Calculated properties

Within rev-vdW-DF2, the band of the O-H stretch of weakly hydrogen-bonded OH bonded to Si (4 modes per cell) at the reacting site before the step O-MoOCl3* + H2O → O-MoOCl2(OH)* + HCl (earlier: MoOCl4 binds at O-H and loses Cl as HCl) on OH-terminated α-cristobalite SiO2(101) with 4.9 single Si-OH groups per nm² (1.6 nm² cell) is found to have an average length of the bonds undergoing the stretching vibration of 0.975 Å.
The band of the antisymmetric Hf-O stretch of O bonded to three Hf and Si (mixed with the skeletal bend at Si bonded to three Cl and two O; one mode per cell) at the reacting site after the step O-H* + SiCl4 → O-SiCl3* + HCl on hydroxylated (-111)-oriented monoclinic HfO2 surface with 2.3 × 10¹⁴ terminal and 2.3 × 10¹⁴ bridging OH per cm² (1.3 nm² cell) was studied in rev-vdW-DF2 (remark: the product may have lower forms), where its average length of the bonds undergoing the stretching vibration equals 2.296 Å.